The (111) face of cubic Sn3Y (5.4 Å film) was studied in LDA (remark: doubtful), where its density of states within about 0.2 eV of the Fermi energy equals 0.780 states/eV per atom.
The (10-10) face of In3NiRh2Y3 in No. 189 (19.3 Å film) was studied in HISS, where its density of states within about 0.2 eV of the Fermi energy equals 0.472 states/eV per atom.
The (11-20) face of RhCr2N in No. 160 (8.0 Å film) was studied in SCAN+rVV10, where its density of states within about 0.2 eV of the Fermi energy equals 0.949 states/eV per atom.
The (100) face of Cu8P in No. 139 (15.1 Å film) was studied in vdW-DF2, where its density of states within about 0.2 eV of the Fermi energy equals 0.326 states/eV per atom.
Within r2SCAN+D3(BJ), the (100) surface of LaIrAl3 in I4mm (4.3 Å film) is found to have a density of states within about 0.2 eV of the Fermi energy of 0.585 states/eV per atom.
Within r2SCAN+SOC, the (11-20) surface of Pd2Cu7 in P-31m (9.0 Å film) is found to have a density of states within about 0.2 eV of the Fermi energy of 0.336 states/eV per atom.
The (110) face of Cu4As in No. 87 (4.1 Å film) was studied in WC, where its density of states within about 0.2 eV of the Fermi energy equals 0.566 states/eV per atom.
Within WC, GaCuPd in No. 107 is found to have a density of states within about 0.2 eV of the Fermi energy of 0.340 states/eV per atom and an average v_F of 9.238 10⁵ m/s.
The (010) face of Ga2RuMg in No. 14 (11.1 Å film) was studied in r2SCAN, where its density of states within about 0.2 eV of the Fermi energy equals 0.532 states/eV per atom.
The (110) face of Ni5Cr in No. 123 (5.2 Å film) was studied in PBEsol (remark: doubtful), where its density of states within about 0.2 eV of the Fermi energy equals 1.688 states/eV per atom, its near-E_F spin polarization equals -37.50 % and its maximum local spin moment equals 2.295 Bohr magnetons.
SnTa4C2P in No. 187 was studied in r2SCAN+SOC, where its density of states within about 0.2 eV of the Fermi energy equals 0.371 states/eV per atom.
The (11-20) face of Ni3Ba in No. 166 (10.2 Å film) was studied in HSE06 (remark: doubtful: the cells may be in different spin or electronic states, so their differences needn't come from the stated change), where its density of states within about 0.2 eV of the Fermi energy equals 0.421 states/eV per atom.